Relaxed structures from a DFT study of a Si dangling bond (backed by two C and one O) near the interface of SiO2 on 3C-SiC(001)

They can include metastable forms and reference structures, such as a clean host or a free molecule. Learned potentials proposed many of the starting structures, and made any amorphous part.

A reaction's end (C78H5O73Si115, net moment 1 μB), relaxed in HSE06:
271
Lattice="11.1075 0 0 0 11.1075 0 -0.1106 0.0159 25.7535" pbc="T T T"
O 3.439 0.266 0.025
O 10.165 1.26 0.013
O 9.463 7.997 0.036
O 4.935 9.195 0.046
O 0.633 10.066 0.025
Si 0.571 4.382 0.505
Si 3.509 5.716 0.51
Si 7.888 4.888 0.575
Si 5.769 7.928 0.62
Si 8.604 9.251 0.616
Si 2.709 1.556 0.69
Si 10.983 0.113 0.844
Si 6.665 1.004 0.779
Si 9.382 2.444 0.841
Si 1.471 8.867 0.778
Si 5.154 3.357 0.85
Si 10.227 6.855 0.854
Si 4.189 10.292 0.924
C 2.067 5.07 1.573
C 4.607 6.84 1.629
C 7.196 8.569 1.686
C 1.264 0.942 1.784
C 3.817 2.525 1.84
C 10.645 3.433 1.78
C 6.469 4.3 1.751
C 8.915 5.938 1.781
C 0.392 7.763 1.834
C 9.7 10.266 1.796
C 5.5 0.048 1.898
C 8.04 1.688 1.869
C 2.863 9.444 1.88
Si 2.915 3.845 2.807
Si 5.527 5.588 2.779
Si 1.265 6.405 2.79
Si 8.028 7.254 2.812
Si 3.752 8.095 2.828
Si 8.874 0.412 2.917
Si 0.412 2.197 2.876
Si 7.246 3.02 2.912
Si 9.784 4.696 2.885
Si 10.591 9.004 2.906
Si 6.375 9.837 2.872
Si 2.062 10.744 2.934
Si 4.651 1.301 2.968
C 10.208 1.304 3.943
C 4.221 4.726 3.879
C 11.08 5.572 3.921
C 6.762 6.435 3.923
C 2.511 7.24 3.928
C 9.308 8.114 3.937
C 5.061 8.962 3.918
C 3.354 0.455 4.015
C 5.942 2.178 3.994
C 1.669 3.034 3.967
C 8.515 3.865 3.989
C 0.77 9.869 3.977
C 7.622 10.669 4.001
Si 5.065 3.462 5.028
Si 0.809 4.303 5.04
Si 7.634 5.159 5.029
Si 3.372 5.985 5.012
Si 10.2 6.847 5.013
Si 5.916 7.702 5.025
Si 1.648 8.551 5.015
Si 4.215 10.251 5.04
Si 11.042 0.035 5.056
Si 6.781 0.869 5.062
Si 2.506 1.749 5.067
Si 9.36 2.578 5.052
Si 8.479 9.393 5.055
C 5.493 0.009 6.133
C 1.22 0.888 6.14
C 8.073 1.722 6.127
C 3.792 2.601 6.133
C 10.637 3.444 6.135
C 6.349 4.31 6.112
C 2.09 5.15 6.12
C 8.92 6.005 6.118
C 4.636 6.852 6.111
C 0.368 7.706 6.103
C 7.196 8.547 6.133
C 2.925 9.407 6.115
C 9.767 10.264 6.123
Si 8.921 0.438 7.207
Si 4.641 1.303 7.211
Si 0.373 2.163 7.23
Si 7.21 3.016 7.19
Si 2.933 3.874 7.215
Si 9.772 4.725 7.213
Si 5.492 5.581 7.199
Si 1.226 6.433 7.197
Si 8.067 7.28 7.218
Si 3.777 8.132 7.201
Si 10.631 8.989 7.2
Si 6.354 9.837 7.218
Si 2.071 10.701 7.209
C 3.346 0.455 8.301
C 10.195 1.288 8.298
C 5.938 2.161 8.275
C 1.654 3.026 8.313
C 8.487 3.858 8.287
C 4.211 4.734 8.287
C 11.059 5.586 8.299
C 6.771 6.42 8.288
C 2.488 7.297 8.288
C 9.365 8.142 8.297
C 5.057 8.988 8.294
C 0.789 9.846 8.297
C 7.654 10.69 8.292
Si 11.039 0.01 9.399
Si 6.806 0.877 9.352
Si 2.5 1.744 9.4
Si 9.34 2.567 9.372
Si 5.079 3.447 9.353
Si 0.797 4.309 9.396
Si 7.624 5.136 9.366
Si 3.338 6.016 9.362
Si 10.219 6.872 9.396
Si 5.919 7.703 9.367
Si 1.634 8.572 9.392
Si 8.524 9.423 9.391
Si 4.198 10.274 9.376
C 5.513 0.036 10.397
C 8.918 5.994 10.418
C 4.607 6.858 10.439
C 7.238 8.546 10.421
C 1.19 0.88 10.477
C 8.085 1.703 10.472
C 3.81 2.626 10.451
C 10.613 3.42 10.452
C 6.347 4.27 10.463
C 2.067 5.202 10.48
C 0.381 7.746 10.529
C 2.897 9.423 10.483
C 9.79 10.269 10.543
Si 6.372 9.844 11.435
Si 4.683 1.319 11.484
Si 7.223 2.966 11.544
Si 2.946 3.932 11.529
Si 9.739 4.703 11.49
Si 5.468 5.581 11.503
Si 8.085 7.259 11.511
Si 3.758 8.127 11.547
Si 8.933 0.454 11.634
Si 0.349 2.162 11.575
Si 1.214 6.466 11.63
Si 2.048 10.73 11.563
Si 10.646 9.001 11.683
C 3.389 0.497 12.513
C 1.69 3.036 12.548
C 6.763 6.428 12.521
C 5.094 9.017 12.479
C 8.463 3.86 12.598
C 10.984 5.554 12.573
C 7.603 10.648 12.584
C 5.968 2.108 12.663
C 4.202 4.781 12.669
C 9.358 8.052 12.718
C 10.169 1.349 12.816
C 2.498 7.302 12.818
C 0.8 9.927 12.811
Si 5.994 7.782 13.518
Si 4.24 10.301 13.493
Si 2.65 1.827 13.585
Si 5.072 3.442 13.637
Si 0.776 4.278 13.571
Si 7.478 5.088 13.595
Si 6.621 0.645 13.7
Si 8.376 9.329 13.695
Si 9.42 2.82 13.821
Si 9.948 6.565 13.755
Si 0.168 0.265 13.936
Si 3.624 6.156 13.88
Si 1.857 8.778 13.862
O 1.522 1.062 14.45
O 3.845 2.632 14.403
O 10.745 3.527 14.429
O 6.269 4.292 14.404
O 8.621 5.864 14.434
O 4.882 7.061 14.406
O 7.117 8.538 14.422
O 3.172 9.557 14.418
O 5.327 11.05 14.397
H 1.705 4.918 14.462
O 7.536 0.657 15.025
O 10.85 6.592 15.084
O 8.549 2.838 15.212
O 1.172 8.585 15.313
O 10.619 0.025 15.421
O 3.243 5.706 15.396
Si 7.9 1.71 16.178
Si 0.451 7.477 16.209
H 8.764 9.581 16.212
H 8.165 9.773 16.606
Si 10.555 0.736 16.891
O 0.271 2.122 16.923
O 2.103 4.044 16.911
Si 2.674 5.548 16.888
O 6.582 2.063 17.03
H 5.812 9.47 17.026
O 1.473 6.611 17.096
O 9.008 1.121 17.17
O 10.471 8.119 17.175
Si 1.212 3.062 17.817
O 6.054 9.561 17.948
O 5.748 4.267 17.975
O 3.712 5.821 18.097
O -0.071 10.885 18.095
O 6.065 6.922 18.2
Si 6.111 2.758 18.414
O 8.28 8.217 18.546
O 2.215 2.042 18.566
Si 5.225 5.631 18.649
Si 9.818 7.824 18.618
Si 6.696 8.307 18.739
O 0.356 4.013 18.809
O 9.907 6.234 18.913
O 4.826 2.039 19.131
O 7.404 2.794 19.382
Si 10.61 10.452 19.598
Si 3.313 2.174 19.731
Si 10.617 5.031 19.724
O 10.585 8.818 19.665
O 9.102 10.948 19.881
O 5.448 5.48 20.243
O 3.128 3.646 20.349
O 6.434 8.542 20.319
O 9.521 4.09 20.451
O 0.448 0.093 20.676
Si 8.209 3.186 20.729
O 0.468 5.844 20.742
O 2.861 1.169 20.922
O 2.074 8.189 20.88
O 6.669 11.106 20.89
O 4.301 9.743 21.142
Si 8.254 0.248 21.184
Si 5.902 9.721 21.289
O 8.561 1.806 21.501
O 2.957 5.89 21.51
Si 1.587 6.737 21.459
Si 1.581 0.563 21.734
O 7.242 4.056 21.659
Si 5.941 4.983 21.701
Si 3.234 4.339 21.797
Si 3.002 9.125 21.864
O 4.729 4.137 22.356
O 8.708 10.375 22.415
O 2.115 10.337 22.452
O 6.289 6.228 22.631
O 6.322 9.481 22.843
O 1.004 1.567 22.894
O 2.162 3.82 22.856
O 1.145 6.978 23.008
O 3.444 8.205 23.118
O 8.189 7.796 23.348
Si 7.857 9.387 23.384
Si 1.458 2.804 23.868
Si 7.098 6.727 23.913
Si 2.374 7.365 23.99
O 3.007 6.109 24.734
O 0.399 3.597 24.811
O 7.7 5.581 24.855
O 6.058 7.362 24.947
O 8.076 9.874 24.911
O 2.446 2.369 25.055
O 1.915 8.208 25.232
H 7.054 0.236 25.442
O 5.764 2.222 25.741
O 8.505 3.564 25.729
O 4.331 4.504 25.747
O 10.876 5.773 25.716

A reaction's end (C78H5O73Si115, net moment 1 μB), relaxed in HSE06:
271
Lattice="11.1075 0 0 0 11.1075 0 -0.1106 0.0159 25.7535" pbc="T T T"
O 3.441 0.265 0.022
O 10.167 1.256 0.011
O 9.465 7.994 0.036
O 4.939 9.194 0.044
O 0.635 10.06 0.023
Si 0.573 4.38 0.507
Si 3.508 5.713 0.507
Si 7.892 4.887 0.571
Si 5.772 7.926 0.618
Si 8.607 9.249 0.616
Si 2.712 1.556 0.687
Si 10.986 0.109 0.842
Si 6.666 1.002 0.776
Si 9.384 2.441 0.838
Si 5.157 3.357 0.847
Si 1.477 8.867 0.778
Si 10.23 6.853 0.853
Si 4.191 10.291 0.922
C 2.069 5.066 1.573
C 4.608 6.838 1.626
C 6.473 4.298 1.748
C 7.199 8.566 1.684
C 1.266 0.939 1.781
C 3.82 2.523 1.838
C 10.646 3.429 1.779
C 8.918 5.935 1.779
C 0.397 7.76 1.831
C 9.703 10.263 1.796
C 5.503 0.046 1.896
C 8.042 1.684 1.866
C 2.867 9.444 1.882
Si 2.917 3.841 2.806
Si 5.529 5.585 2.776
Si 1.268 6.402 2.788
Si 8.031 7.251 2.81
Si 3.755 8.093 2.826
Si 8.877 0.409 2.914
Si 0.414 2.194 2.874
Si 7.249 3.017 2.909
Si 9.786 4.693 2.883
Si 10.595 9 2.904
Si 6.378 9.834 2.87
Si 2.065 10.743 2.933
Si 4.654 1.299 2.966
C 10.211 1.3 3.941
C 4.224 4.722 3.877
C 11.083 5.568 3.919
C 6.765 6.431 3.92
C 2.514 7.237 3.925
C 9.312 8.11 3.934
C 5.065 8.959 3.916
C 3.357 0.453 4.014
C 5.945 2.175 3.992
C 1.671 3.03 3.966
C 8.518 3.861 3.987
C 0.773 9.865 3.975
C 7.625 10.666 3.998
Si 9.363 2.574 5.049
Si 5.068 3.458 5.026
Si 0.812 4.299 5.037
Si 7.636 5.154 5.026
Si 3.375 5.981 5.01
Si 10.202 6.843 5.011
Si 5.918 7.698 5.022
Si 1.651 8.547 5.013
Si 4.218 10.247 5.037
Si 11.045 0.031 5.054
Si 6.784 0.865 5.059
Si 2.509 1.745 5.065
Si 8.482 9.388 5.052
C 5.496 0.004 6.13
C 1.223 0.883 6.138
C 8.076 1.717 6.124
C 3.796 2.597 6.131
C 10.64 3.439 6.132
C 6.352 4.305 6.11
C 2.093 5.146 6.117
C 8.923 5.999 6.115
C 4.639 6.847 6.108
C 0.371 7.701 6.1
C 7.199 8.542 6.131
C 2.928 9.402 6.113
C 9.77 10.26 6.12
Si 8.924 0.433 7.204
Si 4.645 1.298 7.208
Si 0.376 2.157 7.227
Si 7.213 3.01 7.187
Si 2.936 3.869 7.213
Si 9.775 4.719 7.21
Si 5.494 5.576 7.196
Si 1.228 6.428 7.194
Si 8.069 7.274 7.215
Si 3.78 8.127 7.199
Si 10.634 8.984 7.197
Si 6.356 9.832 7.215
Si 2.074 10.696 7.207
C 3.35 0.449 8.3
C 10.198 1.282 8.295
C 5.942 2.154 8.274
C 1.657 3.02 8.311
C 8.49 3.85 8.285
C 4.214 4.728 8.284
C 11.062 5.581 8.296
C 6.774 6.414 8.285
C 2.49 7.292 8.285
C 9.367 8.136 8.294
C 5.06 8.983 8.291
C 0.792 9.841 8.294
C 7.657 10.684 8.289
Si 5.082 3.44 9.35
Si 6.811 0.87 9.351
Si 2.503 1.738 9.396
Si 9.344 2.559 9.371
Si 0.8 4.303 9.393
Si 7.626 5.128 9.363
Si 3.34 6.01 9.358
Si 10.221 6.866 9.392
Si 5.92 7.697 9.363
Si 1.635 8.567 9.389
Si 8.526 9.417 9.387
Si 4.202 10.268 9.375
Si 11.041 11.111 9.396
C 5.521 0.028 10.398
C 3.815 2.619 10.447
C 10.616 3.413 10.45
C 8.921 5.985 10.414
C 4.608 6.851 10.435
C 7.239 8.538 10.416
C 1.193 0.874 10.473
C 8.09 1.692 10.474
C 6.35 4.261 10.46
C 2.069 5.196 10.475
C 0.382 7.742 10.526
C 2.898 9.417 10.48
C 9.792 10.263 10.538
Si 6.379 9.836 11.437
Si 4.689 1.312 11.479
Si 7.227 2.957 11.542
Si 2.949 3.926 11.523
Si 9.742 4.695 11.486
Si 5.468 5.572 11.498
Si 8.087 7.248 11.501
Si 3.758 8.12 11.542
Si 8.937 0.44 11.638
Si 0.353 2.156 11.571
Si 1.215 6.46 11.625
Si 2.049 10.726 11.56
Si 10.642 8.996 11.68
C 3.395 0.491 12.507
C 1.695 3.03 12.542
C 6.763 6.417 12.512
C 5.094 9.007 12.473
C 8.467 3.852 12.596
C 10.987 5.546 12.568
C 7.617 10.624 12.598
C 5.974 2.098 12.66
C 4.202 4.773 12.666
C 9.347 8.043 12.705
C 10.176 1.342 12.819
C 2.494 7.297 12.813
C 0.798 9.928 12.813
Si 5.983 7.763 13.511
Si 4.243 10.292 13.488
Si 2.667 1.828 13.576
Si 5.08 3.436 13.632
Si 0.78 4.272 13.565
Si 7.482 5.082 13.589
Si 6.626 0.632 13.7
Si 9.949 6.562 13.747
Si 8.359 9.284 13.705
Si 9.424 2.815 13.822
Si 0.194 0.282 13.946
Si 3.613 6.147 13.877
Si 1.856 8.776 13.856
O 3.856 2.63 14.402
O 10.751 3.521 14.425
O 6.275 4.285 14.4
O 8.626 5.857 14.428
O 4.875 7.042 14.399
O 7.099 8.507 14.424
O 3.174 9.549 14.41
O 5.33 11.039 14.393
O 1.549 1.07 14.453
H 1.71 4.908 14.457
H 9.225 9.805 14.753
O 7.526 0.659 15.033
O 10.854 6.597 15.074
O 8.558 2.832 15.216
O 1.166 8.597 15.305
O 10.666 0.075 15.444
O 3.219 5.72 15.397
Si 7.897 1.711 16.182
Si 0.439 7.493 16.201
H 8.28 9.736 16.523
Si 10.561 0.769 16.913
O 2.094 4.073 16.937
Si 2.663 5.577 16.896
O 6.579 2.076 17.028
O 0.238 2.176 16.958
H 5.948 9.59 17.017
O 1.458 6.637 17.103
O 10.447 8.147 17.147
O 8.999 1.107 17.174
Si 1.197 3.101 17.846
O 5.723 4.272 17.983
O 5.979 9.567 17.974
O 3.71 5.858 18.094
O -0.057 10.917 18.112
O 6.087 6.918 18.209
Si 6.096 2.763 18.412
O 8.265 8.277 18.495
O 2.192 2.065 18.583
Si 9.795 7.852 18.591
Si 5.219 5.646 18.652
Si 6.682 8.327 18.73
O 0.352 4.058 18.842
O 9.871 6.262 18.893
O 4.812 2.033 19.122
O 7.389 2.798 19.381
O 10.571 8.829 19.647
Si 10.611 10.463 19.605
Si 3.306 2.177 19.735
Si 10.579 5.072 19.729
O 9.106 10.966 19.887
O 5.427 5.495 20.249
O 6.44 8.547 20.316
O 3.14 3.649 20.357
O 9.48 4.127 20.446
O 0.45 0.078 20.698
Si 8.186 3.198 20.729
O 0.403 5.902 20.758
O 2.857 1.171 20.925
O 2.056 8.212 20.889
O 6.671 11.113 20.895
O 4.306 9.742 21.144
Si 8.255 0.262 21.188
Si 5.907 9.724 21.289
O 8.559 1.822 21.499
O 2.907 5.896 21.489
Si 1.551 6.765 21.465
Si 1.585 0.56 21.746
O 7.203 4.045 21.663
Si 5.923 5.001 21.706
Si 3.213 4.357 21.798
Si 3.007 9.128 21.869
O 4.702 4.186 22.381
O 8.711 10.39 22.419
O 2.135 10.344 22.473
O 6.306 6.245 22.623
O 6.329 9.483 22.842
O 1.003 1.564 22.903
O 2.14 3.825 22.851
O 1.133 7.002 23.021
O 3.453 8.191 23.11
O 8.201 7.804 23.351
Si 7.864 9.394 23.385
Si 1.456 2.804 23.87
Si 7.11 6.734 23.911
Si 2.378 7.367 23.992
O 2.992 6.099 24.732
O 0.396 3.59 24.818
O 7.708 5.582 24.85
O 6.066 7.361 24.945
O 8.083 9.878 24.913
O 2.452 2.373 25.052
O 1.951 8.221 25.238
H 7.05 0.234 25.436
O 5.766 2.221 25.738
O 8.508 3.562 25.726
O 4.333 4.505 25.744
O 10.88 5.771 25.715
